formula, space group, case, theory, remark, highest Γ-point phonon frequency [cm⁻¹]
monoclinic Mo₂S₂SeTe, "Cm, #8", ε_biax = -1% in the (100) plane, HSE06+D3(BJ), without LO-TO splitting, 464